crystal, symmetry, theory, remark, maximum local moment m_max [μB], Js [T], "lowest energy among non-FM spin configurations, referenced to FM [meV per magnetic atom]"
Y7Cu16CoO32, C2, r2SCANh, the magnetic order is undecided, 3.00, 0.08, -16